{"compound": "Nb2O5 with an amorphous structure", "system": "one N2 molecule, at one cell's bottleneck, in a ring of 6 Nb and 6 O atoms, centred 2.14 Å from the nearest atom of the undisturbed glass, closest contact N to O 2.55 Å, at the transition state", "method": "r2SCAN+rVV10", "remark": "a learned potential made the glass; bonds of the glass change", "harmonic wavenumber of the guest with the glass held still (highest mode) [cm-1]": 2460, "harmonic wavenumber of the guest with the glass held still (2nd highest mode) [cm-1]": 270, "harmonic wavenumber of the guest with the glass held still (3rd highest mode) [cm-1]": 240, "harmonic wavenumber of the guest with the glass held still (4th highest mode) [cm-1]": 170, "harmonic wavenumber of the guest with the glass held still (5th highest mode) [cm-1]": 150}
{"compound": "GeS2 with an amorphous structure", "system": "one HF molecule, at one cell's lowest site, centred 2.86 Å from the nearest atom of the undisturbed glass, closest contact H to S 2.09 Å, at rest", "method": "r2SCAN+rVV10", "remark": "a learned potential made the glass", "harmonic wavenumber of the guest with the glass held still (highest mode) [cm-1]": 3380, "harmonic wavenumber of the guest with the glass held still (2nd highest mode) [cm-1]": 650, "harmonic wavenumber of the guest with the glass held still (3rd highest mode) [cm-1]": 590, "harmonic wavenumber of the guest with the glass held still (4th highest mode) [cm-1]": 190, "harmonic wavenumber of the guest with the glass held still (5th highest mode) [cm-1]": 80, "harmonic wavenumber of the guest with the glass held still (6th highest mode) [cm-1]": 70}
{"compound": "TiSi2O6 with an amorphous structure", "system": "one CO2 molecule, at one cell's lowest site, centred 2.62 Å from the nearest atom of the undisturbed glass, closest contact O to Ti 2.28 Å, at rest", "method": "r2SCAN+rVV10", "remark": "a learned potential made the glass; bonds of the glass change; for the intact gas, which may also react with the glass; counted from a lower form of the glass", "harmonic wavenumber of the guest with the glass held still (highest mode) [cm-1]": 2430, "harmonic wavenumber of the guest with the glass held still (2nd highest mode) [cm-1]": 1370, "harmonic wavenumber of the guest with the glass held still (3rd highest mode) [cm-1]": 630, "harmonic wavenumber of the guest with the glass held still (4th highest mode) [cm-1]": 580, "harmonic wavenumber of the guest with the glass held still (5th highest mode) [cm-1]": 240, "harmonic wavenumber of the guest with the glass held still (6th highest mode) [cm-1]": 180}
{"compound": "MgSiO3 with an amorphous structure", "system": "one triplet O2 molecule, at one cell's bottleneck, in a ring of 4 Mg, 2 Si and 6 O atoms, centred 1.98 Å from the nearest atom of the undisturbed glass, closest contact O to Mg 2.11 Å, at the transition state", "method": "r2SCAN+rVV10", "remark": "a learned potential made the glass; bonds of the glass change; the search can miss sites where the gas takes an electron or reacts; counted from a lower form of the glass; the gas is partly an ion, which semilocal DFT favours", "harmonic wavenumber of the guest with the glass held still (highest mode) [cm-1]": 1380, "harmonic wavenumber of the guest with the glass held still (2nd highest mode) [cm-1]": 360, "harmonic wavenumber of the guest with the glass held still (3rd highest mode) [cm-1]": 330, "harmonic wavenumber of the guest with the glass held still (4th highest mode) [cm-1]": 260, "harmonic wavenumber of the guest with the glass held still (5th highest mode) [cm-1]": 220}
{"compound": "Y2Si2O7 with an amorphous structure", "system": "one He atom, at one cell's lowest site, centred 2.56 Å from the nearest atom of the undisturbed glass, closest contact He to O 2.60 Å, at rest", "method": "r2SCAN+rVV10", "remark": "a learned potential made the glass", "harmonic wavenumber of the guest with the glass held still (highest mode) [cm-1]": 300, "harmonic wavenumber of the guest with the glass held still (2nd highest mode) [cm-1]": 170, "harmonic wavenumber of the guest with the glass held still (3rd highest mode) [cm-1]": 120}
{"compound": "amorphous HfAl2O5", "system": "one N2 molecule, at one cell's lowest site, centred 0.67 Å from the nearest atom of the undisturbed glass, closest contact N to Al 2.02 Å, at rest", "method": "r2SCAN+rVV10", "remark": "a learned potential made the glass; bonds of the glass change; for the intact gas, which may also react with the glass", "harmonic wavenumber of the guest with the glass held still (highest mode) [cm-1]": 2430, "harmonic wavenumber of the guest with the glass held still (2nd highest mode) [cm-1]": 400, "harmonic wavenumber of the guest with the glass held still (3rd highest mode) [cm-1]": 320, "harmonic wavenumber of the guest with the glass held still (4th highest mode) [cm-1]": 280, "harmonic wavenumber of the guest with the glass held still (5th highest mode) [cm-1]": 230, "harmonic wavenumber of the guest with the glass held still (6th highest mode) [cm-1]": 190}
{"compound": "GeSe2 with an amorphous structure", "system": "one H2 molecule, at one cell's lowest site, centred 3.4 Å from the nearest atom of the undisturbed glass, closest contact H to Se 3.24 Å, at rest", "method": "r2SCAN+rVV10", "remark": "a learned potential made the glass", "harmonic wavenumber of the guest with the glass held still (highest mode) [cm-1]": 4340, "harmonic wavenumber of the guest with the glass held still (2nd highest mode) [cm-1]": 240, "harmonic wavenumber of the guest with the glass held still (3rd highest mode) [cm-1]": 210, "harmonic wavenumber of the guest with the glass held still (4th highest mode) [cm-1]": 170, "harmonic wavenumber of the guest with the glass held still (5th highest mode) [cm-1]": 120}
{"compound": "As2Se3 with an amorphous structure", "system": "one NH3 molecule, at one cell's lowest site, centred 1.93 Å from the nearest atom of the undisturbed glass, closest contact N to As 2.05 Å, at rest", "method": "r2SCAN+rVV10", "remark": "a learned potential made the glass; bonds of the glass change", "harmonic wavenumber of the guest with the glass held still (7th highest mode) [cm-1]": 810, "harmonic wavenumber of the guest with the glass held still (8th highest mode) [cm-1]": 790, "harmonic wavenumber of the guest with the glass held still (9th highest mode) [cm-1]": 380, "harmonic wavenumber of the guest with the glass held still (10th highest mode) [cm-1]": 260, "harmonic wavenumber of the guest with the glass held still (11th highest mode) [cm-1]": 210, "harmonic wavenumber of the guest with the glass held still (12th highest mode) [cm-1]": 150}
{"compound": "MgAl2O4 with an amorphous structure", "system": "one H2O molecule, at one cell's bottleneck, centred 1.09 Å from the nearest atom of the undisturbed glass, closest contact H to O 1.47 Å, at the transition state", "method": "r2SCAN+rVV10", "remark": "a learned potential made the glass; bonds of the glass change; for the intact gas, which may also react with the glass; the gas reacts beyond the saddle", "harmonic wavenumber of the guest with the glass held still (7th highest mode) [cm-1]": 540, "harmonic wavenumber of the guest with the glass held still (8th highest mode) [cm-1]": 340}
{"compound": "borosilicate glass (BSG) with 4 B atoms per 15 Si atoms (Si30B8O72 cell)", "system": "one H2O molecule, at one cell's bottleneck, centred 2.09 Å from the nearest atom of the undisturbed glass, closest contact H to O 1.78 Å, at the transition state", "method": "r2SCAN+rVV10", "remark": "the glass is a bond-switching model; what the saddle joins is unconfirmed; the barrier is only a lower bound for its path; a lower path may be missing", "harmonic wavenumber of the guest with the glass held still (highest mode) [cm-1]": 3660, "harmonic wavenumber of the guest with the glass held still (2nd highest mode) [cm-1]": 3470, "harmonic wavenumber of the guest with the glass held still (3rd highest mode) [cm-1]": 1610, "harmonic wavenumber of the guest with the glass held still (4th highest mode) [cm-1]": 850, "harmonic wavenumber of the guest with the glass held still (5th highest mode) [cm-1]": 690, "harmonic wavenumber of the guest with the glass held still (6th highest mode) [cm-1]": 500}
{"compound": "InGaZnO4 with an amorphous structure", "system": "one Ar atom, at one cell's bottleneck, in a ring of 1 Ga, 2 In, 2 Zn and 5 O atoms, centred 1.79 Å from the nearest atom of the undisturbed glass, closest contact Ar to In 2.54 Å, at the transition state", "method": "r2SCAN+rVV10", "remark": "a learned potential made the glass; bonds of the glass change; one of the path's saddles is unconfirmed, so the barrier may be too low; a lower path may be missing", "harmonic wavenumber of the guest with the glass held still (highest mode) [cm-1]": 270, "harmonic wavenumber of the guest with the glass held still (2nd highest mode) [cm-1]": 240}
{"compound": "ZrSiO4 with an amorphous structure", "system": "one Ar atom, at one cell's bottleneck, in a ring of 3 Zr, 4 Si and 7 O atoms, centred 1.46 Å from the nearest atom of the undisturbed glass, closest contact Ar to O 2.47 Å, at the transition state", "method": "r2SCAN+rVV10", "remark": "a learned potential made the glass; bonds of the glass change", "harmonic wavenumber of the guest with the glass held still (highest mode) [cm-1]": 330, "harmonic wavenumber of the guest with the glass held still (2nd highest mode) [cm-1]": 230}